- layered hexagonal phase of AlN containing zinc at 16.7% and silicon at 16.7% of the cation sites, constrained to stay flat, clamped to the wurtzite phase's (0001) plane at -2% biaxial strain, one quasi-random Al32Zn8Si8N48 cell: r2SCAN+rVV10 (remark: the same calculation in HSE06 missed its lab check) calculated bandgap (counting any defect levels) 2.73 eV
- antipolar o-HfO2 (Pbca) with 6.25% Er cation substitution compensated by 1.56% vacancies on the O sublattice, clamped to the polar phase's (001) plane at 0% biaxial strain, in its own lowest orientation, one quasi-random Hf30Er2O63 cell: DFT (PBEsol) (remark: not checked against measurements; 4f levels left out) calculated bandgap (counting any defect levels) 3.91 eV